{"formula": "4H-SiC", "case": "Zn on the Si site (Zn_Si), 4H polytype, charge state 0, S = 1, hexagonal Si site, approximately Cs symmetry", "xc": "PBEsol on HSE06 geometries", "sum of C atomic spin populations [electrons]": 1.70, "sum of Si atomic spin populations [electrons]": 0.16, "sum of Zn atomic spin populations [electrons]": 0.14}